crystal	system	functional	remark	result
OH/H-terminated Si(100)-(2×1) (one of each per dimer, all OH on the same side of the dimer row)	C atom (in C5H8O2; bonded to O and 2 C, and to Si of the surface) of reacted acetylacetone (enol) (inserted into a surface Si-Si bond), coverage 0.85 per nm²	r²SCAN ΔSCF on r²SCAN+rVV10 geometries	not checked against measurements; other products may be lower	C 1s core-level binding energy shift ΔE_B referenced to C bonded to O and 2 C in the free Hacac molecule (1.25, 1.43 and 1.50 Å from its heavy neighbors) -2.27 eV; initial-state part of the C 1s shift (relative to C bonded to O and 2 C in gaseous Hacac, 1.25, 1.43 and 1.50 Å from its heavy neighbours) -0.10 eV; final-state (screening) part of the C 1s shift (relative to C bonded to O and 2 C in gaseous Hacac, 1.25, 1.43 and 1.50 Å from its heavy neighbours) -2.17 eV
bare monoclinic HfO2(-111)	C atom (in C3H9Si; bonded to 3 H and Si; one of 3 alike) of the adsorbed product of the step SiMe3Cl → SiMe3* + Cl*, coverage 0.76 per nm²	HSE06 ΔSCF on r²SCAN+rVV10 geometries	not checked against measurements; the product may have lower forms	C 1s core-level shift with respect to C bound to 3 H and Si in gaseous trimethylchlorosilane -1.05 eV
clean Mo(110)	C atom (bonded to 2 H and 2 C; one of 2 alike) of intact adsorbed BuOH, coverage 0.89 per nm²	RPBE ΔSCF on r²SCAN+rVV10 geometries	not checked against measurements	core-level C 1s binding-energy shift (relative to C bonded to 2 H and 2 C in gaseous BuOH, 1.52 and 1.52 Å from its heavy neighbours, after adding the adsorbate-free surface's work function) -0.75 eV
model 2 of SiO2 on polar 4H-SiC surfaces	C atom (bonded to 4 Si at 1.85 to 1.89 Å; 0.7 Å into the 4H-SiC from the interface at the C face (000-1) of 4H-SiC) in a stack	r²SCAN ΔSCF on HSE06 geometries	atoms' shifts narrowly missed their lab check; one small model of the interface	core-level shift (CLS) of C 1s from its mean binding energy at interior sites of the 4H-SiC 0.31 eV
silanol-terminated SiO2 (α-cristobalite, (101) face) with 4.9 single ≡Si–OH sites per nm²	C atom (in C6H18N3Zr; bonded to 3 H and N; one of 6 alike) of the adsorbed product of the step O-H* + Zr(NMe2)4 → O-Zr(NMe2)3* + HNMe2, coverage 0.61 per nm²	HSE06 ΔSCF on r²SCAN+rVV10 geometries	not checked against measurements; the product may have lower forms	C 1s core-level shift relative to C bonded to 3 H and N in gas-phase Zr(NMe2)4 -0.31 eV
clean NiSi(010) (Pnma setting, b the shortest axis)	C atom (in C4H10AlO; bonded to 3 H and C; one of 2 alike) of reacted AlMe2(OiPr) (split into C4H10AlO (on Ni and Si) and CH3 (on Si)), coverage 0.44 per nm²	r²SCAN ΔSCF on r²SCAN+rVV10 geometries	not checked against measurements; the thin slab distorts; the surface is metastable, as it has a lower form; other products may be lower	core-level C 1s binding-energy shift (relative to C bonded to 3 H and C in gaseous AlMe2(OiPr), after adding the adsorbate-free surface's work function) -0.59 eV; initial-state part of the C 1s shift (relative to C bonded to 3 H and C in gaseous AlMe2(OiPr), after adding the adsorbate-free surface's work function) 1.29 eV; final-state (screening) part of the C 1s shift (relative to C bonded to 3 H and C in gaseous AlMe2(OiPr), after adding the adsorbate-free surface's work function) -1.88 eV
hydroxyl-terminated α-Al2O3(0001) at a bridging OH coverage of 15.3 nm⁻²	C atom (bonded to 2 H, N and C; one of 4 alike) of intact adsorbed Zr(NEtMe)4, coverage 0.73 per nm²	r²SCAN ΔSCF on r²SCAN+rVV10 geometries	not checked against measurements	core-level C 1s binding-energy shift (relative to C bonded to 2 H, N and C in gaseous Zr(NEtMe)4) -1.01 eV; initial-state part of the C 1s shift (relative to C bonded to 2 H, N and C in gaseous Zr(NEtMe)4) -0.15 eV; final-state (screening) part of the C 1s shift (relative to C bonded to 2 H, N and C in gaseous Zr(NEtMe)4) -0.86 eV
clean Ir(111)	C atom (bonded to H, O and 2 C) of intact adsorbed iPrOH, coverage 0.98 per nm²	PBEsol ΔSCF on r²SCAN+rVV10 geometries	not checked against measurements	core-level C 1s binding-energy shift (relative to C bonded to H, O and 2 C in gaseous iPrOH, after adding the adsorbate-free surface's work function) -0.74 eV
β-Si3N4(0001) slab terminated by 6.0 NH2 and 6.0 NH per square nanometer of surface	C atom (in C9H17HfN2; bonded to H, 2 C and Hf; one of 5 alike) of the adsorbed product of the step N-H* + HfCp(NMe2)3 → N-Hf(C5H5)(NMe2)2* + HNMe2, coverage 0.67 per nm²	PBEsol ΔSCF on r²SCAN+rVV10 geometries	not checked against measurements; the product may have lower forms	C 1s core-level shift with respect to C bound to H, 2 C and Hf in gas-phase CpHf(NMe2)3 -0.93 eV
Ru(0001)-p(2×2)-O (θ = 1/4, hcp sites)	C atom (bonded to O and S, and to 3 Ru of the surface) of intact adsorbed COS, coverage 0.99 per nm²	r²SCAN ΔSCF on r²SCAN+rVV10 geometries	not checked against measurements; partly dissociated, with a bond stretched by over 18%; at best metastable, as a reacted form is lower	XPS chemical shift of C 1s vs. C bonded to O and S in the free COS molecule, corrected by adding the adsorbate-free surface's work function -4.66 eV; initial-state part of the C 1s shift (relative to C bonded to O and S in gaseous COS, after adding the adsorbate-free surface's work function) -0.32 eV; final-state (screening) part of the C 1s shift (relative to C bonded to O and S in gaseous COS, after adding the adsorbate-free surface's work function) -4.34 eV
clean Si-Co-Si trilayer-terminated CoSi2(111)	C atom (in C6H16NSi; bonded to 3 H and C; one of 4 alike) of reacted SiH3(NiPr2) (split into C6H16NSi (on Co and Si) and H (on Co and Si)), coverage 0.91 per nm²	RPBE ΔSCF on r²SCAN+rVV10 geometries	not checked against measurements; other products may be lower	C 1s CLS (reference: C bonded to 3 H and C in SiH3(NiPr2) gas, adsorbate-free surface WF added) -0.83 eV
clean TiN(100)	C atom (bonded to 4 C) of intact adsorbed tBuCOOH, coverage 0.86 per nm²	PBEsol ΔSCF on r²SCAN+rVV10 geometries	not checked against measurements; at best metastable, as a reacted form is lower; the hole is probably overscreened in this small cell	core-level C 1s binding-energy shift (relative to C bonded to 4 C in gaseous tBuCOOH, after adding the adsorbate-free surface's work function) -2.32 eV
clean MgO(100)	C atom (bonded to 3 H and C) of intact adsorbed acetic acid, coverage 0.71 per nm²	r²SCAN ΔSCF on r²SCAN+rVV10 geometries	not checked against measurements; at best metastable, as a reacted form is lower	chemical shift ΔE_b of the carbon 1s binding energy relative to carbon bonded to 3 hydrogen atoms and to carbon in AcOH vapour -0.65 eV; initial-state contribution to the C 1s core-level shift relative to C bonded to 3 H and C in gas-phase AcOH 0.53 eV; final-state contribution to the C 1s core-level shift relative to C bonded to 3 H and C in gas-phase AcOH -1.18 eV
clean W(110)	C atom (bonded to H and 2 C, and to W of the surface) of intact adsorbed Ru(EtCp)2, coverage 0.88 per nm²	RPBE ΔSCF on r²SCAN+rVV10 geometries	not checked against measurements; partly dissociated, with a bond stretched by over 18%	C 1s XPS chemical shift vs. C bonded to H, 2 C and Ru in the free Ru(EtCp)2 molecule (non-hydrogen neighbours at 1.43, 1.43 and 2.18 Å), after addition of the work function of the adsorbate-free surface -1.16 eV
clean RuAl(110)	C atom (bonded to H and 2 C, and to Ru of the surface; one of 3 alike) of intact adsorbed pyridine, coverage 1.00 per nm²	PBEsol ΔSCF on r²SCAN+rVV10 geometries	not checked against measurements	core-level C 1s binding-energy shift (relative to C bonded to H and 2 C in gaseous pyridine, 1.39 and 1.39 Å from its heavy neighbours, after adding the adsorbate-free surface's work function) -2.00 eV
bare Rh(111)	C atom (bonded to H and 2 C) of intact adsorbed MgCp2, coverage 1.01 per nm²	r²SCAN ΔSCF on r²SCAN+rVV10 geometries	not checked against measurements; partly dissociated, with a bond stretched by over 18%; at best metastable, as a reacted form is lower	core-level C 1s binding-energy shift (relative to C bonded to H, 2 C and Mg in gaseous MgCp2, after adding the adsorbate-free surface's work function) -0.86 eV; initial-state part of the C 1s shift (relative to C bonded to H, 2 C and Mg in gaseous MgCp2, after adding the adsorbate-free surface's work function) 2.02 eV; final-state (screening) part of the C 1s shift (relative to C bonded to H, 2 C and Mg in gaseous MgCp2, after adding the adsorbate-free surface's work function) -2.88 eV
4H-SiC	substitutional N impurity at the C site (N_C), 4H polytype, charge +1, on the C site with 4 Si at 1.88 to 1.90 Å, atom: C with 4 Si at 1.86 to 1.91 Å, 3.1 Å from the defect	HSE06 ΔSCF on r²SCAN geometries	such values missed their lab check	C 1s core-level shift relative to the same site in the perfect crystal 0.51 eV; C 1s core-level binding energy shift relative to the average over C sites in the perfect crystal 0.53 eV